First-principles data

Crystal	Symmetry	System	Method	Surface energy γ [J m⁻²]
PbAu2O4(211) surface	I4_1/a	-	r2SCAN	0.90
Pt2Ga3(01-12) surface	P-3m1	-	r2SCAN	0.77
NiPd5	P4/nmm	(102) surface	r2SCAN	1.78
WSi2N4(0001) surface	R3m	-	r2SCAN+rVV10	0.21